Calculated properties

1. ZnO, As atom occupying an O lattice site, spin-polarized, total moment 2 μB at charge state +1 and 1 μB at charge state 0: r²SCAN + one-dimensional multiphonon theory with HSE06 coupling (remark: from an extrapolated curve; other routes probably dominate; such values missed their lab check badly, and real capture can be far faster) direct nonradiative multiphonon electron capture cross section at room temperature, initial charge state +1 1.1e-15 cm²
2. β-Si3N4 (space group P63/m), Pb on Si's site, neutral, 1e20 defects/cm³, averaged over directions: PBEsol (partly with r²SCAN force constants) + T-matrix and Boltzmann transport (remark: the same calculation in r2SCAN missed its lab check; this method makes the pure crystal's conductivity far too high; a defect's relative effect may be much too large) relative lowering of the 300 K lattice thermal conductivity 72 %
3. amorphous indium gallium zinc oxide with an atomic ratio of In:Ga:Zn = 2:1:2, Zn atom (bonded to 4 O; 2.87 Å from the defect) at interstitial H (charge +1; as a hydroxyl; nearest metals Zn at 2.4 Å, In at 2.7 Å, In at 2.7 Å, In at 2.8 Å and Zn at 2.9 Å): r2SCAN meta-GGA (remark: not checked against measurements; a learned potential made the glass; without the cell's charged background, about 0.2 eV higher per unit of positive charge; with the core hole its sign may differ) initial-state Zn 1s core-level shift (CLS) from the mean Zn binding energy in the defect-free film -0.09 eV, Zn 1s binding energy shift without final-state effects, relative to the same atom in the absence of the defect -0.13 eV
4. (100)-oriented HfF4 surface, ligand transfer F* + CCl4 → Cl* + CFCl3, which hands Cl to a top Hf atom (originally bonded to 6 F), 1.52 nm^2 surface supercell: ωB97M-V//r²SCAN+rVV10 (remark: r2SCAN+rVV10 missed its lab check on barriers) intrinsic barrier from the adsorbed state 0.51 eV, relative energy of the transition state, with the separated reactants as zero 0.06 eV, reverse barrier from an intermediate 0.36 eV